formula, space group, system, theory, lowest zone-center optical phonon frequency (negative if imaginary) [cm^-1]
Lu2NS, R3m, -, PET-OMat-S (machine-learned potential), 101.2
gamma-GaSe, R3m, +3% shear strain between [11-20] and [1-100], LDA, 55.76